- Cu4Ag2NiCo (Pm, no. 6): LDA (remark: doubtful: it includes the strain energy of another functional's geometry) energy of mixing from CoAgCu2 and NiAgCu2 in the P3m1 structure 10.59 meV/atom